Calculated properties

EuPdP [P63/mmc], (11-20) surface, 4.1 Å film
functional: DFT-r2SCAN
work function: 3.38 eV

Al₃Ca₂Rh [#194], (10-10) surface, t_film = 9.6 Å
functional: DFT-HSE06
work function: 2.92 eV

Pt8Ga [I4/mmm], (110) surface, 11.7 Å film
functional: DFT-PBEsol
work function: 5.60 eV

AuBaSn [#187], (11-20) surface, t_film = 12.2 Å
functional: WC
work function: 3.15 eV

IrMg₄PtSi₂ [#187], (11-20) surface, t_film = 8.4 Å
functional: DFT (LDA)
work function: 4.06 eV

AlZn₇ [#139], (100) surface, t_film = 3.9 Å
functional: DFT-r2SCAN
work function: 4.18 eV

AsCoHf [#62], (100) surface, t_film = 9.6 Å
functional: DFT (LDA)
work function: 4.75 eV

Ca₂In₃Pd₂, (110) thin film, approximately 8 Å thick, indexed in the ordered unit cell, with Li on the outermost Ca sites
functional: DFT-HSE06
work function: 4.00 eV

SiTi₅ [#155], (10-10) surface, t_film = 5.7 Å
functional: BEEF-vdW
work function: 3.54 eV

MoRu6Al5 [Immm], (001) surface, 6.3 Å film
functional: DFT-r2SCAN
work function: 4.70 eV

ordered RhIn₀.₂Al₀.₈ [#123], (110) surface, t_film = 8.4 Å
functional: vdW-DF3-opt2
work function: 4.93 eV

Co₂Cu₅ [#71], (100) surface, t_film = 4.9 Å
functional: MS0
work function: 4.30 eV

PdRhSc₂ [#123], (110) surface, t_film = 11.3 Å
functional: r²SCAN+SOC
work function: 3.89 eV

Cu₂Sb₂Se₅, neutral point defect Vac_Se (next to 2 Cu) in a sheet, cell size N_atoms = 36
functional: DFT-PBEsol
work function: 5.31 eV

AgMg₇Pd₂ [#156], (11-20) surface, t_film = 9.2 Å
functional: r²SCAN+rVV10
work function: 3.66 eV

SSc₃Se₂ [#71], (001) surface, t_film = 17.1 Å
functional: MS-B86bl
work function: 2.87 eV